First-principles data

[LDA] KAgHgS2 (potassium silver mercury sulfide) in C2/m (remark: doubtful): harmonic average of the effective mass of holes over crystal directions = 0.193 m₀
[PBEsol+D3(BJ)] AgAlSe2 (silver aluminum selenide) in I4/mcm: density of states N(E) averaged over approximately EF ± 0.2 eV = 0.024 states/eV per atom
[r²SCAN] Ta-Pt compound TaPt in Pm-3m: cell volume per atom = 16.9 Å³ per atom
[PBEsol+SOC] SrZnYTaO6 in F-43m: harmonic average of the effective mass of holes over crystal directions = 0.692 m₀
[r²SCAN] Sr4Sb2S in I4/mmm: cell volume per atom = 36.9 Å³ per atom
[HSE] Zn2Bi2O7 in C2/m: calculated Eg^dir = 1.183 eV
[r²SCAN] Pb5SnZnSe7 (lead tin zinc selenide) in R3m, [0001] axis strained uniaxially by +2%: cell volume per atom = 28.1 Å³ per atom
[HSE] Ta-W-Ni-Al compound TaWNiAl5 in Pmm2 (remark: without LO-TO splitting): top zone-centre optical mode = 410 cm^-1
[HSE06+D3] C22H18N4O6S2 in P21/c, +1.5% uniaxial strain along [100], other dimensions held: calculated Eg^dir = 2.157 eV
[BEEF-vdW] Ni7Li3 in C2/m: formation energy from the elements = 0.00 eV atom⁻¹
[r²SCAN] AmOCl in P4/nmm, [110] axis strained uniaxially by +2.25%: net magnetization = 2.00 μ_B/atom
[GGA-PBEsol] OsAl2B2 (osmium aluminum boride) in P4/mbm (remark: without LO-TO splitting): top zone-centre optical mode = 781 cm^-1